- FeCoB (Pbcm): DFT (PBE) magnetic moment 1.00 μB per atom
- CuCoTi$_2$ (#123), -2% (100) biaxial strain: DFT (PBEsol) magnetic moment 0.00 μB per atom
- CrMoSr$_2$O$_6$ (#123), -1% (001) biaxial strain: DFT-LDA (remark: not the ground state) magnetic moment 0.19 μB per atom
- Ni$_5$PtCoFe (#123), +1.2% [110] uniaxial strain: DFT (PBE) magnetic moment 1.02 μB per atom
- WVS2Se2, sheet: DFT (PBE) magnetic moment 0.01 μB per atom
- Mn3Fe3GaBi (P-6m2): SCAN magnetic moment 1.88 μB per atom
- LiAgV2F8 (Cmcm): DFT (r2SCAN) magnetic moment 0.33 μB per atom
- FeCrCN (#156), -2.4% (0001) biaxial strain: DFT (PBEsol) magnetic moment 0.47 μB per atom